Simulation summary

TlSr$_{2}$MnO$_{5}$ (space group No. 123) was studied in r2SCAN+U, where its mean Bader basin volume V$_{Bader}$ of Tl equals 18.5 Å3, its mean Bader basin volume V$_{Bader}$ of Sr equals 15.5 Å3, its mean Bader basin volume V$_{Bader}$ of Mn equals 7.6 Å3 and its mean Bader basin volume V$_{Bader}$ of O equals 13.3 Å3.

Li$_{3}$NbSe$_{4}$ (space group No. 31) was studied in r2SCAN+rVV10, where its mean Bader basin volume V$_{Bader}$ of Li equals 3.9 Å3, its mean Bader basin volume V$_{Bader}$ of Nb equals 15.9 Å3 and its mean Bader basin volume V$_{Bader}$ of Se equals 42.7 Å3.